DFT results

Calculations on the etch step *Zn + *SH + HF(g) → *Zn-F + H2S(g) (HF turning SH into H2S) on zinc-blende ZnS(110) with one H₂S per top-layer Zn, one third dissociated into SH and H (1.22 nm² cell) with r²SCAN+rVV10 (remark: the reference surface relaxed to a lower form; the saddle covers only a later part of the step) yield a Zn-F distance at the transition state (a bond that the reaction forms) of 1.95 Å, a S-H distance at the transition state (a bond that the reaction forms) of 1.50 Å, a F-H distance at the transition state (a bond that the reaction breaks) of 1.34 Å, a S-Zn distance at the transition state (a bond that the reaction breaks) of 2.38 Å and a lower bound on the transition state's imaginary frequency of 67 cm-1.